Computed values

Rh2HfGa [P4/mmm, No. 123] by DFT-r2SCAN → nearest neighbours (Rh–Ga) 2.73 Å, nearest neighbours (Rh–Hf) 2.73 Å
LuFeTeO6 [P-31c] by r2SCAN+U → net magnetic moment 0.0 μB/atom
Ba3Bi2O6 [P-1] by DFT-r2SCAN → bulk modulus 38 GPa
NaIrIn5 [P4/mmm, No. 123] by DFT-r2SCAN → states at the Fermi level per eV per atom of its element (Ir 5d) 0.42, states at the Fermi level per eV per atom of its element (In 5s) 0.086, states at the Fermi level per eV per atom of its element (In 5p) 0.30
MnScF5 [C2/c, No. 15] by r2SCAN+U → computed band gap 4.5 eV
C5H5NICl [P-1, No. 2] by r2SCAN+rVV10 → electron density of states mass 4.5 m_e, effective density of conduction states at 300 K 2.4e+20 per cm³, distance to the next conduction band 0.14 eV, hole mass 7.1 m_e, hole density of states mass 6.4 m_e, effective density of valence states at 300 K 4e+20 per cm³
Ni3PdCu [C2/m, No. 12] by DFT-r2SCAN → net magnetic moment 0.5 μB/atom
Y3InGa [Fmm2, No. 42] by DFT-r2SCAN → formation energy -0.6 eV/atom
CsRbSn2Cl6 [C2/c, No. 15] by r2SCAN+rVV10 → energy above hull 63 meV/atom, cohesive energy 3.29 eV/atom, density 2.94 g/cm³, formation energy with spin-orbit coupling -1.640 eV/atom
Ba8Ca3Nb5O24 [I4/mmm, No. 139] by DFT-r2SCAN → states at the Fermi level 0.24 per eV per atom
La6Rh2IrTe3 [C2/m, No. 12] by r2SCAN+rVV10 → volume 30 Å³/atom
NdCoGe2 [Cmcm, No. 63] by DFT-r2SCAN → nearest neighbours (Co–Ge) 2.28 Å, nearest neighbours (Nd–Ge) 3.15 Å
Tl3Cr2UTe6 [C2/m, No. 12] by r2SCAN+rVV10 → field gradient Vzz (Cr) -0.46 ×10²¹ V/m², field gradient's asymmetry (Cr) 0.16, quadrupole coupling size (Cr) 1.65 MHz, highest NQR line (Cr) 0.829 MHz
Ta3Ru4Zn [Pmmm] by DFT-r2SCAN → nearest neighbours (Ta–Ru) 2.62 Å, nearest neighbours (Ru–Zn) 2.70 Å
Ba(NH3)2Br2 [R-3m, No. 166] by r2SCAN+rVV10 shifted to the HSE06 gap → refractive index at 589 nm (across c) 1.80, refractive index at 589 nm (along c) 1.76
ordered CoSb0.75As0.25 [Pmm2, No. 25] by DFT-r2SCAN → largest spin moment within a sphere 0.97 μB, best other order less best altermagnet -3.5 meV per magnetic atom